Computed values

At the HSEsol level, a 2D sheet of CrBr$_3$ shows a computed band gap of 3.22 eV.
According to PBE, TiNbAlC in P-6m2 has a lattice parameter along the a axis of 3.076 Å, a c-axis lattice parameter of 13.90 Å, a D$_{calc}$ of 5.239 g/cm³, a mean nearest-neighbour (NN) spacing of 2.322 Å and a smallest interatomic separation of 2.109 Å.
At the r2SCAN level, a Cl-for-Ga substitution (next to 2 Ge) in rhombohedral Ga$_{13}$Ge$_2$ in #166 (1 out of 26) shows a lattice parameter along the a axis of 8.291 Å, a c-axis lattice parameter of 17.69 Å, an average nearest-neighbor distance at the 2-coordinate dopant site of 2.392 Å and a ΔV$_{atom}$/V$_{atom}$ of 0.635 %.
According to PBE, the (10-11) rhombohedral GeP$_3$ surface in #166 (t$_{film}$ = 5.1 Å) (remark: doubtful: the k-mesh, or the interpolation on it, may be too coarse) has an electronic density of states near the Fermi level (within about 0.2 eV) of 0.225 states/eV per atom.
According to PET-MAD-S 1.6 (machine-learned potential), the (100) orthorhombic TiMo surface in #65 (t$_{film}$ = 9.4 Å) has a surface energy σ of 2.70 J/m^2.
According to WC, a Ni-for-Mn substitution in orthorhombic CaMn$_2$O$_4$ in #70 (1 out of 8) has a total spin moment m$_s$ of the cell of 1 μB and a largest local magnetic moment (spin contribution) of 3.561 μB.
According to PBEsol, the (010) monoclinic Ga$_2$Al$_3$P$_5$ surface in #8 (t$_{film}$ = 7.7 Å) has an EA of 4.39 eV.
At the PBEsol level, tetragonal Hf$_2$ZrSnO$_8$ in #121 shows a hole effective mass (harmonic mean over directions) of 1.456 m_e and a highest Gamma-point phonon wavenumber of the calculated cell of 698.8 1/cm.
According to PBE, orthorhombic Na$_4$BaN$_2$ in #70 has a lattice parameter along the a axis of 6.462 Å, a b-axis length of 6.464 Å and a c-axis lattice parameter of 30.09 Å.
According to r2SCAN, the (001) surface of Cd in I4/mmm (10.1 Å film) has a mean nearest-neighbour (NN) spacing of 2.985 Å, a film thickness (nucleus to nucleus) of 8.840 Å and a smallest interatomic separation of 2.910 Å.
According to LDA, the (11-20) rhombohedral In$_4$NAs$_3$ surface in #160 (t$_{film}$ = 10.2 Å) has a computed E$_g$^dir of 0.349 eV.
According to PBE, pyrophanite (MnTiO3) in R-3 has a largest local magnetic moment (spin contribution) of 4.590 μB. Experiment gives MnTiO3 (R-3) an ordered moment of 4.55 μB (trigonal, for Mn, 4.2 K).